With PBEsol on HSE06 geometries, we obtain for a lanthanum substitutional on aluminum adjacent to a germanium substitutional on aluminum in α-Al2O3 (charge 0, spin 1/2, about C1 symmetry, nucleus: Al with 6 O at 1.80 to 2.01 Å, 3.03 Å from the atom with the most spin) (remark: this charge is never the stable one; the isotropic part lacks core polarization) an isotropic hyperfine parameter a for ²⁷Al of -3.41 MHz and an axial part b of the aluminum-27 hyperfine interaction (A∥ = A_iso + 2b) of 0.44 MHz.
Calculations on Hf on Si's site near the interface of Hf0.5Zr0.5O2/SiO2 on Si(001) (site bound to 4 O in a-Hf0.5Zr0.5O2, 0.1 Å away from interface 2, the first between SiO2 and Hf0.5Zr0.5O2) with HSE06 (remark: one site in one model; one charge is only metastable; not converged with the cell's size; this method missed its lab check) yield a (0/-1) charge transition level above the Si VBM of 2.26 eV, a CTL (0/-1) depth below the Si CBM of -1.13 eV, an Et − Ev (0/-1), a-SiO2 of 5.73 eV, a depth of the (0/-1) defect level below the conduction band edge of amorphous SiO2 of 1.74 eV, an Et − Ev (0/-1), a-Hf0.5Zr0.5O2 of 5.36 eV and a depth of the (0/-1) defect level below the conduction band edge of amorphous Hf0.5Zr0.5O2 of -0.05 eV.
Calculations on an O atom (in C4H9O; bonded to C, and to Hf of the surface) of reacted tBuOH (split into C4H9O (on Hf) and H (on O)) on clean monoclinic HfO2(-111) surface (adsorbate coverage of 0.76 per nm²) with HSE06 ΔSCF on r2SCAN+rVV10 geometries (remark: its lab check passed, but had no case like this; other products may be lower) yield an O 1s core-level binding energy (CLBE, from the surface's pre-adsorption vacuum level, aligned to one measured peak) of 535.53 eV and an O 1s binding energy shift relative to the substrate peak of 0.04 eV.
Calculations on hydrogen interstitial (H_i) in amorphous In-Ga oxide with In:Ga = 1:5 (sample #2, 180 atoms) with HSE06 + transition-state theory with r2SCAN prefactors (remark: a learned potential made the glass; the activation energy is too high, to judge by measurements) yield a log₁₀ Dq (cm² s⁻¹), q = +1, at 100 °C of -18.9, a log₁₀ Dq (cm² s⁻¹), q = +1, at 200 °C of -15.3, a log₁₀ Dq (cm² s⁻¹), q = +1, at 300 °C of -12.9 and a log₁₀ Dq (cm² s⁻¹), q = +1, at 400 °C of -11.2.
With PBEsol, we obtain for the band of the skeletal bend at N bonded to two C and two Ru (mixed with the rock of CH3 bonded to N; symmetric Ru-N stretch of N bonded to two C and two Ru; the highest in wavenumber of 3 such; one mode per cell) at the reacting site before the step NMe2* → NMe* + CH3* (earlier: NMe2 is adsorbed alone) on Ru(0001) (clean) (in-plane cell area of 1.0 nm²) (remark: not checked against measurements) an out-of-plane IR intensity per cell of 0.2 km/mol.
Calculations on a C atom (in C5H7O2; bonded to 3 H and C; one of 2 alike) of reacted acetylacetone (enol) (split into C5H7O2 (on In) and H (on O)) on hydroxylated cubic bixbyite In2O3(111) (3.4 bridging OH/nm²) (adsorbate coverage of 0.56 per nm²) with r2SCAN+rVV10 (remark: other products may be lower) yield a shortest C-H bond distance of 1.09 angstrom, a longest C–H bond length of 1.10 angstrom, a carbon–carbon bond length of 1.50 angstrom and a height above the topmost non-hydrogen atom of the adsorbate-free surface of 2.0 angstrom.
Calculations on hydrogen in an interstitial position adjacent to a germanium substitutional on yttrium in cubic Y2O3 (charge +1, spin 1/2, on the Y site with 6 O at a mean 2.28 Å, about C1 symmetry, nucleus: Y with 6 O at 2.22 to 2.33 Å, 3.71 Å from the atom with the most spin) with DD-PBE0 on HSE06 geometries (remark: this charge is never the stable one; the isotropic part lacks core polarization) yield a ⁸⁹Y isotropic hyperfine coupling constant of -7.42 MHz and an anisotropic ⁸⁹Y hyperfine parameter b (A∥ = a + 2b) of -0.74 MHz.
Calculations on an O atom (neighbours Zn at 1.91 Å (which has 4 O), Zn at 1.93 Å (4 O), In at 2.06 Å (5 O)) in amorphous In-Ga-Zn oxide (In:Ga:Zn = 1:1:2) (defect-free, quenched sample 7) with r2SCAN ΔSCF (remark: not checked against measurements; a learned potential made the glass) yield an oxygen 1s core-level binding energy minus its mean value in the film without defects of -0.39 eV.
Calculations on Janus monolayer PbSnSe2 of SnS type with Sn–Se in the top sublayer and Pb–Se in the bottom sublayer (homogeneous switching at fixed cell) with r2SCAN (remark: not checked against measurements) yield a polarisation switching barrier of 27.07 meV per 4-atom cell.
Calculations on zinc in an interstitial position in BN [F-43m, No. 216] (neutral, defect concentration 1 × 10²⁰ cm⁻³) with PBEsol (partly with r2SCAN force constants) + T-matrix and Boltzmann transport (remark: the same calculation in r2SCAN missed its lab check; from a small supercell, whose images affect the defect strongly) yield a κL at 200 K of 300 W/m-K, a κL at 400 K of 204 W/m-K and a κL at 600 K of 186 W/m-K.
With HSE06+rVV10 on r2SCAN+rVV10 geometries, we obtain for one Ca atom on free-standing monolayer 1T-HfS2 with two S vacancies, one in each face and as close as they can be (remark: the same calculation in r2SCAN+rVV10 missed its lab check) an Eb at the lowest-energy site, relative to the free atom (positive = bound) of 3.11 eV, an energy of the transition state for crossing the sheet, with the free atom as zero of -0.87 eV, an energy change from an adatom on the pristine sheet to the most stable site of 0.13 eV and an energy at the top of the pass-through path measured from the adatom state on the pristine monolayer of 2.37 eV.
With r2SCAN, we obtain for Ta migration by the vacancy mechanism in Nb2N [P-31m] (on Nb's site, paired with a vacancy of Nb) (remark: not checked against measurements; activation energies built on it missed their lab check) an in-plane migration barrier, (001) plane of 3.46 eV, an upper bound on the migration barrier for three-dimensional diffusion of 4.20 eV and a highest transition-state energy among the impurity hops, referenced to the ground-state impurity–vacancy complex of 3.46 eV.
Calculations on inward diffusion of B at the TiN(100) surface (from the most stable adsorbed state of B to its most stable absorbed state at depth ≤ 2.15 Å, at 1.4 atoms/nm²) with rev-vdW-DF2 + harmonic transition-state theory (remark: not checked against measurements; magnetic, but relaxed without spin; the highest saddle may be that of a move along the surface; the saddle leads to a state with a displaced host atom) yield a log₁₀ rate constant (s⁻¹) at 200 °C of -15.8, a log₁₀ rate constant (s⁻¹) at 300 °C of -10.9 and a log₁₀ rate constant (s⁻¹) at 400 °C of -7.4.
Calculations on a phosphorus substitutional on silicon adjacent to a fluorine substitutional on oxygen in hafnon (HfSiO4) (charge +1, spin 1/2, about Cs symmetry, nucleus: Hf with 7 O at 2.09 to 2.26 Å and 1 F at 2.22 Å, 3.52 Å from the atom with the most spin) with r2SCAN on HSE06 geometries (remark: this charge is never the stable one; the isotropic part lacks core polarization) yield an A_iso(¹⁷⁷Hf) of 16.1 MHz and a ¹⁷⁷Hf anisotropic hyperfine parameter b (A∥ = a + 2b) of 1.56 MHz.
With ωB97M-V//r2SCAN+rVV10, we obtain for the reaction O-H* + TaCl5 → O-TaCl4* + HCl (first ligand exchange) on La2O3 (0001) (hexagonal, hydroxylated, 10.0 OH/nm²) (A = 1.20 nm² per surface cell) (remark: not checked against measurements) a reaction energy after desorption of the gaseous product, relative to the separated reactants of -2.44 eV, an energy change from separated reactants to products still adsorbed on the surface of -2.72 eV and an E_des of the gaseous product of 0.28 eV.
Calculations on a surface Mo atom (bonded to 10 Mo, and to N of the adsorbate; 0.4 Å above the adsorbate-free surface's top heavy atom; one of 2 alike) beside intact adsorbed Mo(NtBu)2(NMe2)2 on Mo(110) (clean surface) (adsorbate coverage of 0.65 per nm²) with r2SCAN ΔSCF on r2SCAN+rVV10 geometries (remark: its lab check passed, but had no case like this; at best metastable, as a reacted form is lower) yield a Mo 3d5/2 core-level binding energy (CLBE, Fermi-level reference, aligned to one measured peak) of 228.15 eV, a Mo 3d5/2 binding energy shift relative to the substrate peak of 0.26 eV, an initial-state part of BE(Mo 3d5/2) − BE(substrate Mo 3d5/2) of 0.35 eV and a final-state component of the Mo 3d5/2 CLS (referenced to the substrate line) of -0.09 eV.